First-principles data

substitutional Y on the Ta site in amorphous Ta39Al14N47, site-averaged
functional: r2SCAN
remark: not checked against measurements; a learned potential made the glass; some hops don't start from their lowest state; sites were chosen for an easy hop of the host's atom
impurity–vacancy binding energy with a neighboring V_Ta (positive values mean attraction): 0.34 eV
activation barrier for a jump into an adjacent vacant Ta site: 0.82 eV
vacancy-mechanism activation energy referenced to Ta self-diffusion, ΔEm − Eb with Eb positive for attraction: -1.21 eV

Pd on Ta's site in amorphous Ta50N32O18, mean over sites
functional: PBEsol on r²SCAN geometries
remark: not checked against measurements; a learned potential made the glass; some hops differ from the host atom's; only 2 sites gave a value; sites were chosen for an easy hop of the host's atom
impurity–vacancy binding energy with a neighboring V_Ta (positive values mean attraction): -0.17 eV
vacancy-mechanism activation energy referenced to Ta self-diffusion, ΔEm − Eb with Eb positive for attraction: 0.17 eV

substitutional Zn on the Ta site in amorphous Ta40W35Si25, site-averaged
functional: RPBE on r²SCAN geometries
remark: not checked against measurements; a learned potential made the glass; only 1 site gave a value; sites were chosen for an easy hop of the host's atom
impurity–vacancy binding energy with a neighboring V_Ta (positive values mean attraction): 0.17 eV
activation barrier for a jump into an adjacent vacant Ta site: 0.08 eV
vacancy-mechanism activation energy referenced to Ta self-diffusion, ΔEm − Eb with Eb positive for attraction: -0.51 eV

substitutional Re on the Ta site in amorphous Ta50C25N25, site-averaged
functional: r2SCAN
remark: not checked against measurements; a learned potential made the glass; sites were chosen for an easy hop of the host's atom
impurity–vacancy binding energy with a neighboring V_Ta (positive values mean attraction): -0.31 eV
activation barrier for a jump into an adjacent vacant Ta site: 1.38 eV
vacancy-mechanism activation energy referenced to Ta self-diffusion, ΔEm − Eb with Eb positive for attraction: 0.35 eV